Simulation summary

Sr2Mg2ZnAg3Si4 in Cm by HSE06 (remark: doubtful: it includes the strain energy of another functional's geometry) => mixing enthalpy with respect to P3̄m1 SrMgAg₂Si₂ and P3̄m1 SrMgZn₂Si₂ 3.997 meV per atom